Calculated properties

(100)-oriented GdPd₂Si surface in Pnma, 7.3 Å film by HISS → average DOS within approximately ±0.2 eV of the Fermi level 0.360 states/eV per atom, spin polarisation near the Fermi level 29.09 %, largest local spin magnetic moment μ_spin 7.171 Bohr magnetons
Hf₃RhCo₂Al₃ in P6̄2m by PBEsol → average DOS within approximately ±0.2 eV of the Fermi level 0.641 states/eV per atom, Voigt–Reuss–Hill shear modulus 64.88 GPa, Young's modulus (Voigt–Reuss–Hill average) 171.9 GPa, elastic constant C11 245.4 GPa, elastic constant C12 108.0 GPa, elastic constant C13 144.2 GPa
La4YAu5 in P4/mmm by WC → average DOS within approximately ±0.2 eV of the Fermi level 0.865 states/eV per atom
(112̄0)-oriented HfPdNiAl surface in P6̄m2, 4.1 Å film by PBEsol → average DOS within approximately ±0.2 eV of the Fermi level 0.769 states/eV per atom
(100)-oriented Nb₅Fe surface in Cmmm, 6.8 Å film by MS-B86bl → average DOS within approximately ±0.2 eV of the Fermi level 1.076 states/eV per atom, spin polarisation near the Fermi level -7.31 %, largest local spin magnetic moment μ_spin 1.840 Bohr magnetons
MgYPd2 in P4/mmm by LDA → average DOS within approximately ±0.2 eV of the Fermi level 0.398 states/eV per atom, average Fermi velocity 6.649 10⁵ m/s
(001)-oriented WIr₂Al₈ surface in Immm, 11.0 Å film by HSEsol+SOC → average DOS within approximately ±0.2 eV of the Fermi level 0.269 states/eV per atom
CoNiCu₆ in P3m1 by r2SCAN+rVV10 → average DOS within approximately ±0.2 eV of the Fermi level 0.477 states/eV per atom, spin polarisation near the Fermi level -29.73 %, largest local spin magnetic moment μ_spin 1.938 Bohr magnetons
CuZn₈ in I4/mmm by HSE12s → average DOS within approximately ±0.2 eV of the Fermi level 0.273 states/eV per atom
(101)-oriented BiTeS₂O surface in P4/nmm, 11.3 Å film by PBEsol (remark: doubtful) → average DOS within approximately ±0.2 eV of the Fermi level 0.206 states/eV per atom
(010)-oriented ZrCoGe surface in Pnma, 7.8 Å film by optPBE-vdW → average DOS within approximately ±0.2 eV of the Fermi level 0.872 states/eV per atom
VS in Pnma, (010) surface, 9.5 Å film by HSE06 → average DOS within approximately ±0.2 eV of the Fermi level 0.350 states/eV per atom
TiMnSe4 in C2/m, sheet, 2 layers by rev-vdW-DF2 → average DOS within approximately ±0.2 eV of the Fermi level 0.375 states/eV per atom, spin polarisation near the Fermi level -34.90 %, largest local spin magnetic moment μ_spin 2.639 Bohr magnetons
ZrAgAl in P6₃/mmc by LDA → average DOS within approximately ±0.2 eV of the Fermi level 0.910 states/eV per atom
(001)-oriented Ni₂HfSi surface in Pmma, 18.1 Å film by r2SCAN → average DOS within approximately ±0.2 eV of the Fermi level 0.624 states/eV per atom
Sc6Ag5Sn, (001) film, about 7 Å thick ({110} on the underlying cubic axes), with Cu for the outermost Ag by HSE06 (remark: doubtful) → average DOS within approximately ±0.2 eV of the Fermi level 0.785 states/eV per atom